{"formula": "zirconium dodecaboride (ZrB12)", "sg": "Fm-3m", "case": "(001) facet, slab thickness = 11.1 Å", "xc": "DFT (LDA)", "remark": "doubtful: it includes the strain energy of another functional's geometry", "surface energy per unit area [J/m^2]": 4.1}
{"formula": "Pb2SnO3", "sg": "P21/m", "case": "ultrathin sheet, 1 monolayer", "xc": "rev-vdW-DF2", "average nearest-neighbor distance [angstrom]": 2.249, "out-of-plane distance between the outermost atoms [angstrom]": 2.522, "cell length a [angstrom]": 4.098, "unit-cell edge length b [angstrom]": 11.29}
{"formula": "bcc indium (111) surface", "case": "slab thickness = 6.6 Å", "xc": "DFT-PBEsol", "work function φ [eV]": 3.9, "experimental value": "In (I4/mmm): work function = 4.09 eV (polycrystal, photoelectric effect)"}
{"formula": "BaSrPt2Sb6", "sg": "C2", "case": "neutral vacancy on the antimony sublattice (VSb) (site 2 of 3), 30-atom supercell", "xc": "DFT-PBE", "mean density of states in a window of roughly ±0.4 eV centred on EF [states/eV per atom]": 0.459}